Calculated properties

crystal & symmetry & lab value & theory & electronic permittivity by r2SCAN \\
\hline
BiScO$_4$ & P2/c & - & r2SCAN meta-GGA & 5.42 \\
Mg$_7$SiN$_6$ & Ibam & - & r2SCAN meta-GGA & 4.84 \\
Mg$_2$CdZnSe$_4$ & Pmn2$_1$ & - & r2SCAN meta-GGA & 5.16 \\
Ga$_4$O$_2$(BO$_4$)(BO$_3$) & Pmn2$_1$ & - & r2SCAN meta-GGA & 3.09 \\
Sr$_2$Sc$_2$(B$_2$O$_5$)(BO$_3$)$_2$ & P-1 & - & r2SCAN meta-GGA & 3.17 \\
NaBiS$_2$ (sodium bismuth sulfide) & R-3m & - & r2SCAN meta-GGA & 7.63 \\
ordered CdTe$_{0.8}$S$_{0.2}$ & R3m & - & r2SCAN meta-GGA & 7.29 \\
fergusonite lutetium niobate & C2/c & - & r2SCAN meta-GGA & 4.62 \\
Sc2MoO6 & P321 & - & r2SCAN meta-GGA & 5.39 \\
Na$_7$Al$_2$Sb$_5$ & P2$_1$/m & - & r2SCAN meta-GGA & 9.34 \\
Sr4As2O & I4/mmm & - & r2SCAN meta-GGA & 6.71 \\
Cu2CdGeTe2S2 & C2 & - & r2SCAN meta-GGA & 11.22 \\
MgBeSi$_2$As$_4$ & I-4 & - & r2SCAN meta-GGA & 9.39 \\
V$_2$O$_3$(SeO$_4$)$_2$ & C2/c & - & r2SCAN meta-GGA & 4.10 \\
KZn4P3 & R-3m & - & r2SCAN meta-GGA & 9.09 \\
InGeTe$_3$ & P-31m & - & r2SCAN meta-GGA & 10.69 \\
KLuW$_2$O$_8$ (potassium lutetium tungstate) & C2/c & - & r2SCAN meta-GGA & 4.15 \\
zinc blende magnesium selenide & - & MgSe (rock-salt, Fm-3m): electronic permittivity 5.95 & r2SCAN meta-GGA & 4.24 \\
CuZn$_3$InS$_5$ & C222$_1$ & - & r2SCAN meta-GGA & 6.31 \\
BaTeS$_3$ & Pnma & - & r2SCAN meta-GGA & 5.93 \\
In$_2$Ga$_4$O$_9$ & C2/m & - & r2SCAN meta-GGA & 3.86 \\
Na3GeTe3 & C2/c & - & r2SCAN meta-GGA & 6.32 \\
TlAgTe & Pnma & - & r2SCAN meta-GGA & 15.29 \\
Rb2HfF6 & P-3m1 & - & r2SCAN meta-GGA & 2.13 \\